Calculated properties

| crystal | symmetry | system | theory | remark | result |
|---|---|---|---|---|---|
| 3C-SiC | F-43m | Cr on Si's site, charge +1, 1 unpaired electron, no free-carrier scattering, 1e20 defects/cm³ | r²SCAN + T-matrix and Boltzmann transport | this method missed its lab check on dopants that give free carriers; leaves out scattering by the defect's spin or reorientation | mean phonon-defect scattering rate at 2 THz (mass perturbation only) 0.051 ns⁻¹; mean phonon-defect scattering rate at 3 THz (mass perturbation only) 0.30 ns⁻¹; mean phonon-defect scattering rate at 4 THz (mass perturbation only) 1.2 ns⁻¹; mean phonon-defect scattering rate at 6 THz (mass perturbation only) 14 ns⁻¹; mean phonon-defect scattering rate at 8 THz (mass perturbation only) 79 ns⁻¹; mean phonon-defect scattering rate at 12 THz (mass perturbation only) 37 ns⁻¹ |
| interstitial molecular O2 in amorphous In-Ga-Zn-O with In:Ga:Zn of 2:1:3 | - | at a site beside a void where it rests at charge 0 as a triplet O2 molecule, with O bonded to Zn at 2.36 Å, Zn at 2.43 Å, and O bonded to Zn at 2.20 Å, Fermi level at the conduction band minimum, against O2 gas | HSE06 (relaxed in HSE06) | a learned potential made the glass; not checked against measurements, and a related check on crystals missed; without dispersion; one site in one model; includes a lasting rearrangement of the glass | E_form, charge state -2 0.31 eV |
| unpassivated clean GaSb(110) surface | - | reaction NH3(g) → NH2* + H* (dissociative adsorption; NH2 goes to the Ga atom and H to the Sb atom) at two bonded surface atoms (bare Ga and bare Sb), 1.58 nm² slab cell | transition-state theory on r²SCAN+rVV10 | this method missed its lab check on barriers | log₁₀ of the rate of crossing the barrier from the gas, per free site, in s⁻¹, at p = 1 Torr and T = 400 °C -3.1; log₁₀ of the rate of crossing the barrier from the gas, per free site, in s⁻¹, at p = 1 Torr and T = 550 °C -2.0; log₁₀ of the rate of crossing the barrier from the gas, per free site, in s⁻¹, at p = 1 Torr and T = 700 °C -1.1; log10 of the rate constant in s⁻¹ from the adsorbed state at 400 °C -1.0; log10 of the rate constant in s⁻¹ from the adsorbed state at 550 °C 1.7; log10 of the rate constant in s⁻¹ from the adsorbed state at 700 °C 3.6 |
| Nb | Im-3m | Ge on Nb's site at the 1/2⟨111⟩ edge dislocation, Burgers vector 1/2⟨111⟩, line along ⟨112⟩, glide plane (110), one defect per 8.0 Å of line | r²SCAN on PBEsol geometries | this method missed its lab check in other metals | binding energy to the dislocation (positive = attractive) 0.58 eV |
| α-quartz SiO2 | P3221 | Re on Si's site, charge +2, spin 1/2, about C2 symmetry, nucleus: O with 1 Si at 1.73 Å and 1 Re at 1.77 Å, 1.77 Å from the atom with the most spin, mean of 2 alike | DD-PBE0 on HSE06 geometries | - | ¹⁷O isotropic hyperfine coupling constant -9.37 MHz; electron–nuclear dipolar coupling constant T for ¹⁷O (A∥ = A_iso + 2T) -18.8 MHz; quadrupolar coupling constant χ of oxygen-17 -4.69 MHz; integrated spin magnetization in the atom's Voronoi volume 0.091 electrons |
| a Si dangling bond (backed by three C) near the interface of SiO2 on the polar faces of 4H-SiC | - | 0.8 Å into the 4H-SiC from interface 1, the Si face, (0001), of 4H-SiC against SiO2, total charge 0, reaction: Si-H + H′2 → Si-H′ + HH′ | r²SCAN+rVV10 | one path at one site in one model; an end point may not be fully relaxed; the reactants have a lower arrangement; the same calculation in HSE06 missed its lab check | E_TS − E_IS 2.62 eV |
| a 6-atom Re cluster on bare CoSi2(111), ending in a Si-Co-Si trilayer | - | unreacted with the surface | RPBE | the same calculation in r2SCAN+rVV10 missed its lab check; a much lower form counts as reacted only by a slightly stretched bond; rests on an intact structure that is metastable against reacting with the surface; the flat form isn't level | energy difference between heaped or upright and flat-lying structures (former minus latter) 0.41 eV |
| GaAs (gallium arsenide) | - | complex of substitutional S on the As site and a missing Ga atom, charge 0, spin 1, about Cs symmetry, nucleus: S with 3 Ga at 2.37 Å, part of the defect, 4.01 Å from the atom with the most spin | HSE06 hybrid DFT | the ground state is unsure; the isotropic part lacks core polarization | ³³S HFC tensor principal component (smallest in magnitude) -0.40 MHz; ³³S HFC tensor principal component (intermediate in magnitude) -0.66 MHz; largest-magnitude principal value of the ³³S hyperfine tensor -1.07 MHz |
| zinc-blende ZnS(110) with 1 ML of H2S (one per surface Zn), one-third dissociated into SH and H | - | band of the less bonded S-H stretch of hydrogen-bonded SH2 bonded to Zn (the lower in wavenumber of 2 such; one mode per cell) at the reacting site after the step S-H* + SiMe3(NMe2) → S-SiMe3* + HNMe2, lateral cell size 1.2 nm² | DFT (PBEsol) | the product may have lower forms | harmonic frequency ω 2285 cm⁻¹ |
| reaction Ru(cymene)(chd)* + O* → Ru(chd)* + cyclo[C(CH(CH3)2)CHCHC(CH3)(O)CHCH]* on Ru(10-15) precovered with 5.9 O per nm² | - | 1.69 nm² cell, chd: 1,3-cyclohexadiene, cymene: p-cymene | harmonic transition-state theory on optB88-vdW//rev-vdW-DF2 | the same calculation in rev-vdW-DF2 missed its lab check on clean surfaces' barriers; the layer rearranges into a higher form than its reference, and a lower one may exist; an adsorbate's ring lies on the surface, and has nearly left its metal; an adsorbed state may be short-lived; it may split as it lands; the search may have missed a lower arrangement of the layer; an earlier saddle may be higher; may be too fast, as any rise to the separated fragments isn't counted | common logarithm of the rate constant of the forward reaction in s⁻¹ per site, at 200 °C and unit coverages -8.0; common logarithm of the rate constant of the forward reaction in s⁻¹ per site, at 300 °C and unit coverages -4.4; common logarithm of the rate constant of the forward reaction in s⁻¹ per site, at 400 °C and unit coverages -1.8 |
| SiH3N(CH3)2* → N(CH3)2* + SiH3* on the (100) face of CoSi, Co/Si-terminated, with 1.9 Cp nm⁻² preadsorbed | - | simulation cell of 1.56 nm² in the surface plane | harmonic transition-state theory on RPBE//rev-vdW-DF2 | may be too fast, as any rise to the separated fragments isn't counted | log10 of the reactive sticking coefficient at 300 °C, neglecting site blocking by the layer -10.9 |
| bare Pnma-NiSi(010) (shortest cell edge along b) | - | surface Ni atom (bonded to 4 Si, and to I and Ti of the adsorbate; 0.2 Å above the adsorbate-free surface's top heavy atom) beside reacted TiI4 (split into I2Ti (on Ni and Si), I (on Si) and I (on Ni)), surface coverage 0.89 nm⁻² | RPBE ΔSCF on r²SCAN+rVV10 geometries | its lab check passed, but had no case like this; the thin slab distorts; the surface is metastable, as it has a lower form; other products may be lower | Ni 2p3/2 binding energy shift relative to the substrate peak -0.71 eV |
| HfO2:(Ba,Ta) in the polar Pca2₁ phase, on 3.12% and 6.25% of cation sites respectively | - | cell and ions relaxed to zero stress, single Hf29Ta2BaO64 SQS cell | r²SCAN+rVV10 | - | mean Z* of Ta 6.20 e; mean Z* of Hf 5.22 e; mean Z* of Ba 2.92 e; mean Z* of O -2.61 e |
| In-Zn-O in the amorphous phase (In:Zn at. ratio 2:1) | - | In atom (bonded to 6 O; 3.71 Å from the defect) at an O vacancy (charge +2; the missing O was bonded to 3 In; nearest metals In at 2.3 Å, In at 2.7 Å, In at 2.8 Å, Zn at 2.9 Å and Zn at 3.0 Å) | LAK on r²SCAN geometries | such values missed their lab check, which had only other elements; a learned potential made the glass; includes a lasting rearrangement of the glass; the sign means little, as η is near 1 | C_Q (e²qQ/h) of ¹¹⁵In -136 MHz |
| a-HfO2 (6.7 OH/nm²) | - | band of the Hf-O stretch of OH bonded to two Hf (one mode per cell) at the reacting site after the step O-H* + MoO2Cl2 → O-MoO2Cl* + HCl, lateral cell size 1.2 nm² | DFT (PBEsol) | such values missed their lab check in r2SCAN+rVV10; one small patch, and a learned potential made the glass; the product may have lower forms; less sure, as it couples to atoms that were held | harmonic frequency ω 519 cm⁻¹ |
| gaseous Si(NSi2H6) | - | name: (disilylamido)silicon | binary-encounter-Bethe (BEB) theory on G0W0 levels//ωB97X-D3(BJ) | not checked against measurements | electron-impact ionization rate constant (Maxwellian EEDF, T_e = 2 eV) 1e-15 m³/s; electron-impact ionization rate constant (Maxwellian EEDF, T_e = 3 eV) 5.5e-15 m³/s; electron-impact ionization rate constant (Maxwellian EEDF, T_e = 5 eV) 2.8e-14 m³/s; electron-impact ionization rate constant (Maxwellian EEDF, T_e = 10 eV) 1.2e-13 m³/s |